α-quartz silicon(IV) oxide, C replacing Si (C_{Si}), net magnetization 1 μB (q = +1), 0 μB (q = 0); HSE06 (remark: such energies were too low in their lab check); vertical transition energy for radiative electron capture, initial charge state +1 4.08 eV; vertical absorption energy for exciting a valence band electron to the defect at charge +1 3.74 eV
β-trisilicon tetranitride, Os replacing Si (Os_{Si}), total spin moment of 2 μB in the -4 charge state and 1 μB in the -5 charge state, with a metastable structure in the -4 charge state; DD-r²SCAN (remark: one charge is never the lowest (negative U); an unsure charge correction; such values missed their lab check); vertical transition energy for radiative electron capture, initial charge state -4 1.38 eV; vertical absorption energy for exciting an electron from the defect at charge -5 to the conduction band 2.89 eV; vertical emission energy for radiative capture of a hole by the defect in charge state -5 4.06 eV; vertical absorption energy for exciting a valence band electron to the defect at charge -4 5.58 eV